First-principles data

* Tl2HfSe3 (space group P21/m), Al on Hf's site, in the growth that favours it most: r²SCAN+rVV10 with HSE06 band edges formation energy with Fermi level in mid gap 0.16 eV
* Ac3Si2S8I (space group C2/c, monoclinic), point defect V_Ac, 8f (0.2, 0.38, 0.68), growth conditions giving the lowest defect formation energy: r²SCAN+rVV10 with HSE06 band edges (remark: further charges may be stable) formation energy with Fermi level in mid gap 1.14 eV
* In3GaP4 (space group P-43m), P on Ga's site, in the growth that favours it most: r²SCAN with HSE06 band edges formation energy with Fermi level in mid gap 1.59 eV
* AuAsOS (space group P21, monoclinic), point defect Se_As, under growth conditions most conducive to the defect, on the 2a site at (0.45, 0.39, 0.7): r²SCAN with HSE06 band edges formation energy with Fermi level in mid gap 1.54 eV
* Ba3Sb2O (space group Pbam, orthorhombic), point defect V_O, in the growth limit that most favours this defect: r²SCAN+rVV10 with HSE06 band edges (remark: further charges may be stable) formation energy with Fermi level in mid gap 0.71 eV
* Sr5SeS4 (space group C2/m), La on Sr's site, site 2a at 0 0 0, in the growth that favours it most: r²SCAN+rVV10 with HSE06 band edges (remark: further charges may be stable) formation energy with Fermi level in mid gap -0.91 eV
* AgZnGaTe3 (space group Cm), Sr on Ag's site, in the growth that favours it most: r²SCAN+rVV10 with HSE06 band edges formation energy with Fermi level in mid gap 1.96 eV
* barium tritelluride (space group P-421m, tetragonal), point defect I_Te, crystallographic site 4e at (0.2, 0.7, 0.5), synthesis conditions most favoring the defect: r²SCAN+rVV10 with HSE06 band edges (remark: further charges may be stable) formation energy with Fermi level in mid gap 0.74 eV
* Cd3BeTe4 (space group P-43m, cubic), point defect Pr_Cd, in the growth limit that most favours this defect: r²SCAN+rVV10 with HSE06 band edges formation energy with Fermi level in mid gap 1.64 eV
* MgCdTe2 (space group P3m1, trigonal), point defect Cd_i, in the growth limit that most favours this defect: r²SCAN+rVV10 with HSE06 band edges (remark: further charges may be stable) formation energy with Fermi level in mid gap 1.41 eV
* calcite-type indium borate (space group R-3c, rhombohedral), point defect Ge_B, in the growth limit that most favours this defect: r²SCAN with HSE06 band edges formation energy with Fermi level in mid gap 0.87 eV
* RhSF (space group P3m1, trigonal), point defect V_F, in the growth limit that most favours this defect: r²SCAN+rVV10 with HSE06 band edges (remark: further charges may be stable) formation energy with Fermi level in mid gap 1.35 eV
* 9R perovskite barium metasilicate, point defect V_Si, 6c site (0, 0, 0.38), most favorable growth conditions for this defect: r²SCAN with HSE06 band edges formation energy with Fermi level in mid gap -2.60 eV
* stannite copper cadmium tin selenide (space group I-42m, tetragonal), point defect Tb_Cd, in the growth limit that most favours this defect: r²SCAN with HSE06 band edges formation energy with Fermi level in mid gap 0.98 eV
* 2H-tungsten diselenide, point defect Ag_W, in the growth limit that most favours this defect: r²SCAN+rVV10 with HSE06 band edges (remark: further charges may be stable) formation energy with Fermi level in mid gap 3.69 eV
* Mg3ZnO4 (space group Pm-3m), Al on Zn's site, in the growth that favours it most: r²SCAN with HSE06 band edges formation energy with Fermi level in mid gap -0.24 eV
* calcium pyrotantalate (space group C2/m, monoclinic), point defect V_O, Wyckoff position 4i (0.43, 0, 0.71), at the chemical potential limit that most favours the defect: r²SCAN with HSE06 band edges formation energy with Fermi level in mid gap 1.12 eV
* Sr2CaMoO6 (space group P21/c, monoclinic), point defect Co_Mo, in the growth limit that most favours this defect: r²SCAN with HSE06 band edges formation energy with Fermi level in mid gap 1.94 eV
* SrCa5S6 (space group C2/m, monoclinic), point defect H_i, in the growth limit that most favours this defect: r²SCAN with HSE06 band edges formation energy with Fermi level in mid gap 1.83 eV
* orthorhombic perovskite scandium aluminate, point defect V_Sc, in the growth limit that most favours this defect: r²SCAN with HSE06 band edges formation energy with Fermi level in mid gap 0.16 eV
* AuSbO3 (space group C2/m), N on O's site, site 8j at 0.13 0.19 0.33, in equilibrium with the phases into which the crystal would decompose: r²SCAN with HSE06 band edges (remark: The perfect crystal gains by a distortion that a defect or a carrier set off in another calculation, so it is probably unstable at 0 K, and these numbers are for the undistorted form) formation energy with Fermi level in mid gap 3.99 eV
* HfZr3O8 (space group P1, triclinic), point defect N_O, under growth conditions most conducive to the defect, on the 1a site at (0.34, 0.36, 0.4): r²SCAN with HSE06 band edges (remark: further charges may be stable) formation energy with Fermi level in mid gap 1.46 eV
* stannite Cu2BeSnS4, point defect Sb_Sn, in the growth limit that most favours this defect: r²SCAN with HSE06 band edges formation energy with Fermi level in mid gap 0.94 eV
* 2H-germanium, point defect Sb_Ge, in the growth limit that most favours this defect: r²SCAN with HSE06 band edges (remark: further charges may be stable) formation energy with Fermi level in mid gap 0.80 eV